Task: estimate the transition-state theory on rev-vdW-DF2//r2SCAN+rVV10 result for methoxo(methyl)bis(methylcyclopentadienyl)hafnium adsorbed on a full inhibitor layer of ethanol (bound by EtOH + OH* → C2H5O* + H2O; 5.9 per nm²) on amorphous HfO$_{2}$ with 6.7 OH/nm² (at a gas pressure of 10 Pa, in a 1.19 nm² simulation cell) (remark: not checked against measurements; one patch of a glass that a learned potential made; with estimated vibrations).
Answer: log10 θ$_{mol}$,eq (fractional, non-reactive) at 250 °C -8.9